Crystal	Symmetry	System	Theory	Remark	Result
one Li atom on free-standing pristine monolayer 1T-HfSe2	-	-	RPBE on r²SCAN+rVV10 geometries	the same calculation in r2SCAN+rVV10 missed its lab check	E_ads at the most favorable site, referenced to the isolated atom, positive for binding 2.44 eV
Fe atom adsorbed on free-standing graphene containing a divacancy with 4 N-for-C substitutions around its edge	-	-	RPBE on r²SCAN+rVV10 geometries	the same calculation in r2SCAN+rVV10 missed its lab check	E_ads at the most favorable site, referenced to the isolated atom, positive for binding 6.35 eV; energy at the most stable site relative to an adatom on the pristine sheet -6.37 eV
one Mn atom on free-standing graphene with a six-atom hole (one ring) whose 6 rim atoms each carry one F	-	-	HSE06+rVV10 on r²SCAN+rVV10 geometries	the same calculation in r2SCAN+rVV10 missed its lab check; a lower state that displaces an atom of the sheet isn't counted	E_ads at the most favorable site, referenced to the isolated atom, positive for binding 0.23 eV; energy at the most stable site relative to an adatom on the pristine sheet -0.20 eV
one Ru atom on free-standing monolayer 1T-PtS2 with two S vacancies, one in each face and as close as they can be	-	-	rev-vdW-DF2 on r²SCAN+rVV10 geometries	the same calculation in r2SCAN+rVV10 missed its lab check; the empty opening is metastable; a lower state that displaces an atom of the sheet isn't counted	E_ads at the most favorable site, referenced to the isolated atom, positive for binding 4.85 eV; energy at the most stable site relative to an adatom on the pristine sheet -1.20 eV
one Fe adatom on free-standing monolayer 1H-MoS2 with one Mo replaced by Nb	-	-	rev-vdW-DF2 on r²SCAN+rVV10 geometries	the same calculation in r2SCAN+rVV10 missed its lab check	E_ads at the most favorable site, referenced to the isolated atom, positive for binding 3.37 eV; energy at the most stable site relative to an adatom on the pristine sheet -1.09 eV
Al	Fm-3m	W-O pair (W on Al's site and interstitial O), 108-site supercell	RPBE on rescaled r²SCAN geometries	not checked against measurements; takes r2SCAN's k-mesh correction, which is too large for this functional; may not be converged with the k-mesh	binding energy of the lowest-energy configuration found (positive = attractive) 0.085 eV
Pb adatom on free-standing graphene with a hexavacancy (one six-membered ring missing) whose 6 rim atoms are replaced by O	-	-	HSE06+rVV10 on r²SCAN+rVV10 geometries	the same calculation in r2SCAN+rVV10 missed its lab check	E_ads at the most favorable site, referenced to the isolated atom, positive for binding 0.80 eV; energy at the most stable site relative to an adatom on the pristine sheet -0.34 eV
single Mg atom on free-standing graphene with a V4 pore formed by removing a C atom together with its three nearest neighbours, 6 rim atoms each capped by one H	-	-	rev-vdW-DF2 on r²SCAN+rVV10 geometries	the same calculation in r2SCAN+rVV10 missed its lab check	E_ads at the most favorable site, referenced to the isolated atom, positive for binding 0.25 eV; relative energy of the permeation transition state (reference: isolated atom) 0.66 eV; energy at the most stable site relative to an adatom on the pristine sheet -0.10 eV; relative energy of the pass-through transition state (zero: adatom on pristine sheet) 0.81 eV
Ir	Fm-3m	C-N pair (interstitial C and interstitial N), 108-site supercell, 4.19 Å apart, sharing no host neighbours, C beside 6 Ir, N beside 4 Ir	RPBE on rescaled r²SCAN geometries	not checked against measurements; may not be converged with the cell's size	pair binding energy (positive when binding is favorable) 0.047 eV
isolated Rh atom on suspended defect-free graphene, strained 2% biaxially in tension	-	-	r²SCAN+rVV10	this method missed its lab check	E_ads at the most favorable site, referenced to the isolated atom, positive for binding 1.60 eV; relative energy of the permeation transition state (reference: isolated atom) 6.39 eV; lowest-energy-site energy with respect to bulk rhodium 4.18 eV; E_TS for penetration vs. bulk Rh 12.18 eV
one Al atom on free-standing monolayer 1H-MoS2 with three empty S columns about one ring	-	-	RPBE on r²SCAN+rVV10 geometries	the same calculation in r2SCAN+rVV10 missed its lab check	E_ads at the most favorable site, referenced to the isolated atom, positive for binding 3.39 eV; relative energy of the permeation transition state (reference: isolated atom) -2.11 eV; energy at the most stable site relative to an adatom on the pristine sheet -2.40 eV; relative energy of the pass-through transition state (zero: adatom on pristine sheet) -1.12 eV
single Ag atom on S-deficient freestanding monolayer 1T-SnS2, with a closest pair of S atoms removed from the top and bottom surfaces	-	-	HSE06+rVV10 on r²SCAN+rVV10 geometries	the same calculation in r2SCAN+rVV10 missed its lab check	E_ads at the most favorable site, referenced to the isolated atom, positive for binding 1.95 eV; relative energy of the permeation transition state (reference: isolated atom) -1.31 eV; energy at the most stable site relative to an adatom on the pristine sheet -0.42 eV; relative energy of the pass-through transition state (zero: adatom on pristine sheet) 0.22 eV
one aluminum atom on a free-standing graphene sheet with a four-atom vacancy (a carbon atom and its three bonded neighbours removed)	-	-	RPBE on r²SCAN+rVV10 geometries	the same calculation in r2SCAN+rVV10 missed its lab check	E_ads at the most favorable site, referenced to the isolated atom, positive for binding 1.00 eV; relative energy of the permeation transition state (reference: isolated atom) -1.23 eV; energy at the most stable site relative to an adatom on the pristine sheet -0.35 eV; relative energy of the pass-through transition state (zero: adatom on pristine sheet) -0.58 eV
one Mn atom on unsupported monolayer h-BN with a four-atom pore (one N and its three neighbours missing)	-	-	r²SCAN+rVV10	this method missed its lab check	E_ads at the most favorable site, referenced to the isolated atom, positive for binding 8.15 eV; lowest-energy-site energy with respect to bulk manganese -4.70 eV; energy at the most stable site relative to an adatom on the pristine sheet -7.99 eV
Cu	Fm-3m, cubic	pair of substitutional Al and Cl atoms on the Cu sublattice, supercell, N_sites = 108	DFT (r2SCAN)	this method missed its lab check on indium's pairs in Cu and Ag	binding energy of the lowest-energy configuration found (positive = attractive) 0.009 eV
single Al atom on S-deficient freestanding monolayer 1H-WS2, one S atom removed from the top surface	-	-	HSE06+rVV10 on r²SCAN+rVV10 geometries	the same calculation in r2SCAN+rVV10 missed its lab check	E_ads at the most favorable site, referenced to the isolated atom, positive for binding 2.80 eV; relative energy of the permeation transition state (reference: isolated atom) 2.12 eV; energy at the most stable site relative to an adatom on the pristine sheet -1.64 eV; relative energy of the pass-through transition state (zero: adatom on pristine sheet) 3.28 eV
one ruthenium atom on an unsupported GaS monolayer with one sulfur vacancy on the upper side	-	-	RPBE on r²SCAN+rVV10 geometries	the same calculation in r2SCAN+rVV10 missed its lab check	E_ads at the most favorable site, referenced to the isolated atom, positive for binding 5.98 eV; energy at the most stable site relative to an adatom on the pristine sheet -4.81 eV
one Ag atom on free-standing graphene with a six-atom hole (one ring) whose 6 rim atoms are replaced by N	-	-	rev-vdW-DF2 on r²SCAN+rVV10 geometries	the same calculation in r2SCAN+rVV10 missed its lab check	E_ads at the most favorable site, referenced to the isolated atom, positive for binding 2.96 eV; energy at the most stable site relative to an adatom on the pristine sheet -2.80 eV
one Mg atom on free-standing pristine monolayer 1T-HfSe2	-	-	rev-vdW-DF2 on r²SCAN+rVV10 geometries	the same calculation in r2SCAN+rVV10 missed its lab check; may not be converged	E_ads at the most favorable site, referenced to the isolated atom, positive for binding 1.09 eV; relative energy of the permeation transition state (reference: isolated atom) 1.67 eV
Ta single atom on pristine 1H-phase MoTe2 monolayer, free-standing	-	-	HSE06+rVV10 on r²SCAN+rVV10 geometries	the same calculation in r2SCAN+rVV10 missed its lab check	E_ads at the most favorable site, referenced to the isolated atom, positive for binding 7.08 eV
one Ca atom on a free-standing trigonal-prismatic (1H) MoS2 monolayer lacking one S atom in the upper face and the S atom directly beneath it	-	-	HSE06+rVV10 on r²SCAN+rVV10 geometries	the same calculation in r2SCAN+rVV10 missed its lab check	E_ads at the most favorable site, referenced to the isolated atom, positive for binding 3.82 eV; relative energy of the permeation transition state (reference: isolated atom) 1.76 eV; energy at the most stable site relative to an adatom on the pristine sheet -2.28 eV; relative energy of the pass-through transition state (zero: adatom on pristine sheet) 3.30 eV
one Co atom on free-standing monolayer 1H-MoSe2 with one Se vacancy in the upper face	-	-	RPBE on r²SCAN+rVV10 geometries	the same calculation in r2SCAN+rVV10 missed its lab check	E_ads at the most favorable site, referenced to the isolated atom, positive for binding 3.19 eV; relative energy of the permeation transition state (reference: isolated atom) -0.92 eV; energy at the most stable site relative to an adatom on the pristine sheet -1.61 eV; relative energy of the pass-through transition state (zero: adatom on pristine sheet) 0.66 eV
single Ti atom on free-standing monolayer 1H-WSe2 with a V_WSe6 vacancy complex (one W and its six Se neighbours missing)	-	-	HSE06+rVV10 on r²SCAN+rVV10 geometries	the same calculation in r2SCAN+rVV10 missed its lab check; includes a lasting relaxation of the sheet; the empty opening is metastable	E_ads at the most favorable site, referenced to the isolated atom, positive for binding 6.10 eV; energy at the most stable site relative to an adatom on the pristine sheet -4.74 eV
one Ni atom on free-standing pristine monolayer 1H-WSe2, at 2% biaxial tension	-	-	rev-vdW-DF2 on r²SCAN+rVV10 geometries	the same calculation in r2SCAN+rVV10 missed its lab check	E_ads at the most favorable site, referenced to the isolated atom, positive for binding 3.02 eV; relative energy of the permeation transition state (reference: isolated atom) -1.98 eV